XeF₂ adsorbed on aminated monoclinic HfO₂ (001) with surface densities of 3.8 bridging NH₂ and 3.8 bridging OH per nm², 0.95 intact molecules per nm²
functional: RPBE-D3//r2SCAN+rVV10
remark: not checked against measurements; the surface is metastable, as it has a lower form; at best metastable, as a reacted form is lower in r2SCAN+rVV10
ΔE_ads (negative means binding): -0.36 eV